Calculated properties

Compound, System, Functional, Remark, Shift of the vacuum level by the adsorbate (relative to the adsorbate-free surface) [eV]
"surface of dried amorphous SiO2, with exposed Si atoms under strain and 1.4 free OH per square nanometre", "intact adsorbed acetylacetone (enol), θ = 0.69 nm⁻²", r2SCAN on r2SCAN+rVV10 geometries, "one small patch, and a learned potential made the glass; the surface is metastable, as it has a lower form; at best metastable, as a reacted form is lower", -0.73
"bare Si(100), with buckled dimers (p(2×2))", "reacted GaCl3 (split into Ga (on Si) and 3 × Cl (on Si)), coverage 0.85 per nm²", r2SCAN on r2SCAN+rVV10 geometries, other products may be lower, -0.16